{"compound": "a-HfO2/a-Al2O3 stack", "system": "O atom (bonded to 3 Al at 1.77 to 1.83 Å; 2.3 Å from the defect's centre; 3.7 Å into the amorphous Al2O3 from the interface) at an O vacancy (charge 0; 3.1 Å into the amorphous Al2O3 from the interface) in a stack", "method": "HSE06 ΔSCF", "remark": "atoms' shifts narrowly missed their lab check; one small model of the interface", "O 1s CLS vs. the same atom with the defect absent [eV]": 0.00}
{"compound": "bare monoclinic HfO2(-111)", "system": "O atom (bonded to C and Si, and to Hf of the surface; one of 3 alike) of intact adsorbed Si(OEt)4, coverage 0.76 per nm²", "method": "PBEsol ΔSCF on r2SCAN+rVV10 geometries", "remark": "not checked against measurements", "O 1s core-level shift (CLS) referenced to O bonded to C and Si in gas-phase tetraethoxysilane [eV]": 0.23}
{"compound": "hydroxylated (0001) surface of hexagonal La2O3 with 10.0 OH groups per nm²", "system": "surface O atom (bonded to H and 2 La, and to Zr of the adsorbate; level with the adsorbate-free surface's top heavy atom; one of 2 alike) beside the adsorbed product of the step O-Zr(C5H5)(NMe2)2* + H2O → O-Zr(C5H5)(NMe2)(OH)* + HNMe2 (earlier: ZrCp(NMe2)3 binds at O-H and loses NMe2 as HNMe2), θ = 0.83 nm⁻²", "method": "HSE06 ΔSCF on r2SCAN+rVV10 geometries", "remark": "its lab check passed, but had no case like this; one of several forms of this termination; the surface is metastable, as it has a lower form; the substrate's O line converged slowly; the product may have lower forms; a little less sure, as it converged slowly", "binding energy offset of the oxygen 1s photoemission peak from the substrate's own peak [eV]": 2.42}
{"compound": "TiN(111)/Hf0.5Zr0.5O2/TiN(111) heterostructure with an orthorhombic Hf0.5Zr0.5O2 layer", "system": "O atom (bonded to 3 Ti at 2.06 to 2.54 Å and 2 Hf at 2.17 to 2.27 Å; 2.6 Å from the defect's centre; 1.5 Å outside the electrode's outer plane that the polarization points away from) at interstitial H (1.8 Å into the orthorhombic Hf0.5Zr0.5O2 from the electrode's outer plane that the polarization points away from) in a stack", "method": "PBEsol ΔSCF on r2SCAN geometries", "remark": "atoms' shifts narrowly missed their lab check; one small model of the interface; the stack's own moments are left out", "O 1s CLS vs. the same atom with the defect absent [eV]": -0.18, "O 1s initial-state shift referenced to the same atom without the defect [eV]": -0.16, "final-state (screening) contribution to the O 1s binding energy shift relative to the same atom in the defect-free structure [eV]": -0.02}
{"compound": "monoclinic ZrO2(010) sandwiched between TiN(001) electrodes with an excess of 5.5 O atoms/nm²", "system": "O atom (bonded to 1 Ti at 1.92 Å and 2 Zr at 2.02 to 2.27 Å; 2.8 Å from the defect's centre; 2.1 Å into the monoclinic ZrO2(010) from the electrode's outer plane) at C on N's site (in the electrode's outer plane) in a stack", "method": "r2SCAN ΔSCF", "remark": "atoms' shifts narrowly missed their lab check; one small model of the interface", "O 1s CLS vs. the same atom with the defect absent [eV]": -0.06}
{"compound": "bare Ge(100), with buckled dimers (p(2×2))", "system": "O atom (in MoO2; bonded to Mo, and to Ge of the surface) of the adsorbed product of the step MoO2Cl* → MoO2* + Cl* (earlier: MoO2Cl2 dissociates at its bond to Cl), coverage 0.78 per nm²", "method": "HSE06 ΔSCF on r2SCAN+rVV10 geometries", "remark": "not checked against measurements; the product may have lower forms", "O 1s core-electron binding energy shift (ΔCEBE) relative to O bound to Mo in an isolated MoO2Cl2 molecule [eV]": -3.82}
{"compound": "(010)-oriented monoclinic HfO2 between two (001)-oriented TiN electrodes", "system": "O atom (bonded to 4 Hf at 2.09 to 2.48 Å; 2.5 Å from the defect's centre; 4.2 Å into the monoclinic HfO2(010) from the electrode's outer plane) at an O vacancy (4.4 Å into the monoclinic HfO2(010) from the electrode's outer plane) in a stack", "method": "r2SCAN ΔSCF", "remark": "atoms' shifts narrowly missed their lab check; one small model of the interface; the stack has a lower, rebuilt form", "O 1s CLS vs. the same atom with the defect absent [eV]": 0.14}
{"compound": "interface model of orthorhombic Hf0.5Zr0.5O2(100) on a-SiO2", "system": "O atom (bonded to 2 Hf at 2.06 to 2.59 Å and 2 Zr at 2.07 to 2.15 Å; 2.8 Å from the defect's centre; 2.9 Å into the orthorhombic Hf0.5Zr0.5O2 from the interface) at an O vacancy (charge +1; spin moment 1 μB; 4.5 Å into the orthorhombic Hf0.5Zr0.5O2 from the interface) in a stack", "method": "HSE06 ΔSCF", "remark": "atoms' shifts narrowly missed their lab check; one small model of the interface; the alloy is an ordered stand-in; the mean of any spin-split line", "O 1s CLS vs. the same atom with the defect absent [eV]": 0.23}
{"compound": "monoclinic zirconium oxide", "space_group": "P2_1/c, No. 14", "system": "Nb substitutional on Zr next to a Sc substitutional on Zr (Nb_Zr–Sc_Zr), charge 0, atom: O with 1 Nb at 1.88 Å, 1 Sc at 2.17 Å and 1 Zr at 2.22 Å, 1.9 Å from the defect", "method": "PBEsol ΔSCF on r2SCAN geometries", "remark": "such values missed their lab check", "O 1s core-level shift relative to the same site in the perfect crystal [eV]": 0.35, "ΔE_B(O 1s) relative to the perfect-crystal O site average [eV]": 0.13}
{"compound": "amorphous oxide with a metal composition of In:Ga:Zn = 2:3:1", "system": "hydroxyl's O at interstitial H (charge +1)", "method": "LAK ΔSCF on r2SCAN geometries", "remark": "a learned potential made the glass; without the cell's charged background, about 0.2 eV higher per unit of positive charge; some sites aren't minima in HSE06; some sites include a lasting rearrangement of the glass", "O 1s BE shift vs. the defect-free film's O mean (average of 34 sites) [eV]": 1.51, "O 1s BE shift vs. the defect-free film's O mean (lowest of 34 sites) [eV]": 1.00, "O 1s chemical shift with respect to the average O 1s binding energy in the defect-free film, highest of 34 sites [eV]": 2.27, "O 1s ⟨ΔE_b⟩ over the 4 sites with bonds to 2 Ga (zero at the mean O binding energy of the film without defects) [eV]": 1.76, "O 1s core-level binding energy shift relative to the O average in the defect-free film, averaged over the 3 sites bonded to 2 In and 1 Zn [eV]": 1.33, "O 1s ⟨ΔE_b⟩ over the 6 sites with bonds to 3 In (zero at the mean O binding energy of the film without defects) [eV]": 1.48}
{"compound": "amorphous In-Ga-O with In:Ga = 3:1", "system": "O atom (of a hydroxyl; neighbours In at 2.23 Å (which has 6 O), In at 2.24 Å (5 O), In at 2.35 Å (6 O); H at 1.027 Å; 1.03 Å from the defect) at interstitial H (charge -1; as a hydroxyl; nearest metals In at 2.3 Å, In at 2.4 Å, In at 2.7 Å, In at 2.9 Å and In at 2.9 Å)", "method": "HSE06 ΔSCF on r2SCAN geometries", "remark": "a learned potential made the glass; metals trap two of the electrons, and in HSE06 such forms are almost never as stable as charge +1; without the cell's charged background, about 0.2 eV higher per unit of positive charge", "XPS chemical shift ΔE_b of the O 1s level relative to its mean in the defect-free film [eV]": 0.62}
{"compound": "bare Cu(111) surface", "system": "O atom (in C10H14CuO4; bonded to C, and to Cu of the surface; one of 2 alike) of the adsorbed product of the step Cu(acac)2 → Cu(acac)* + acac*, θ = 1.14 nm⁻²", "method": "r2SCAN ΔSCF on r2SCAN+rVV10 geometries", "remark": "not checked against measurements; the product may have lower forms", "XPS chemical shift of O 1s vs. O bonded to 2 H in H2O(g) (adsorbate-free surface work function added) [eV]": -4.14, "O 1s binding-energy shift excluding final-state relaxation, with the pre-adsorption surface work function added (reference: O bonded to 2 H in gas-phase H2O) [eV]": 0.75, "final-state (FS) term of the O 1s CLS (ref. O bound to 2 H in H2O gas, adsorbate-free surface WF added) [eV]": -4.89}
{"compound": "Al2O3-covered, cation-terminated In0.5Ga0.5As(001)", "system": "O atom (bonded to 2 Al at 1.74 Å and 1 In at 2.17 Å; 3.9 Å from the defect's centre; 1.3 Å into the amorphous Al2O3 from the interface) at a Ga dangling bond (backed by two As and one O) with added Cl (charge 0; 0.1 Å into the In0.5Ga0.5As from the interface) in a stack", "method": "PBEsol ΔSCF on HSE06 geometries", "remark": "atoms' shifts narrowly missed their lab check; one small model of the interface; the alloy is an ordered stand-in", "ΔBE(O 1s) vs. the interior mean of defect-free amorphous Al2O3 [eV]": -0.76, "ΔE_init(O 1s) relative to the mean binding energy inside defect-free a-Al2O3 [eV]": -0.11, "O 1s binding energy shift arising from final-state effects, relative to the average line inside the amorphous Al2O3 in the absence of the defect [eV]": -0.65}
{"compound": "Al2O3 on Si(001)", "system": "O atom (bonded to 3 Al at 1.83 to 1.85 Å; 2.3 Å from the defect's centre; 2.7 Å into the amorphous Al2O3 from the interface) at an O vacancy (charge 0; 2.8 Å into the amorphous Al2O3 from the interface) in a stack", "method": "PBEsol ΔSCF on HSE06 geometries", "remark": "atoms' shifts narrowly missed their lab check; one small model of the interface", "O 1s CLS vs. the same atom with the defect absent [eV]": 0.20, "O 1s initial-state shift referenced to the same atom without the defect [eV]": 0.52, "final-state (screening) contribution to the O 1s binding energy shift relative to the same atom in the defect-free structure [eV]": -0.32}
{"compound": "amorphous In-Ga-Zn oxide (In:Ga:Zn = 1:3:6)", "system": "O atom (neighbours Zn at 1.85 Å (which has 3 O), Zn at 2.03 Å (4 O), Zn at 2.07 Å (4 O), In at 2.18 Å (5 O)), defect-free, quenched sample 8", "method": "HSE06 ΔSCF on r2SCAN geometries", "remark": "not checked against measurements; a learned potential made the glass", "XPS chemical shift ΔE_b of the O 1s level relative to its mean in the defect-free film [eV]": 0.01}
{"compound": "(001)-oriented monoclinic HfO2 on amorphous SiO2", "system": "O atom (bonded to 2 Si at 1.62 to 1.64 Å with an angle of 146°; 1.8 Å from the defect's centre; 2.6 Å into the amorphous SiO2 from the interface) at interstitial H (charge +1; 1.7 Å into the amorphous SiO2 from the interface) in a stack", "method": "HSE06 ΔSCF", "remark": "atoms' shifts narrowly missed their lab check; one small model of the interface; includes this model's interface dipole", "ΔBE of O 1s (reference: mean line inside monoclinic HfO2, defect absent) [eV]": 2.48}